Calculated properties

Formula; Symmetry; Case; Method; Remark; Result
(0 0 1) tetragonal YRu₄P₂ surface; #136; thickness t = 7.5 Å; HSE12s; -; near-Fermi-level density of states (DOS, window half-width ≈ 0.2 eV) 0.704 states/eV per atom
cubic hafnium dodecaboride (HfB₁₂); #225; -; MS-B86bl; -; near-Fermi-level density of states (DOS, window half-width ≈ 0.4 eV) 0.095 states/eV per atom
trigonal CoSi₄; #152; neutral missing Si atom (site 2 of 3), simulation box of 30 atoms; HSE06; doubtful: the average over energy may be far from the value at the Fermi level itself, and can even change the other way; near-Fermi-level density of states (DOS, window half-width ≈ 0.4 eV) 0.187 states/eV per atom
chalcopyrite AGSe; #122; Co atom occupying an Ag lattice site, 1 out of 8; MS1; -; calculated HOMO-LUMO gap 0.000 eV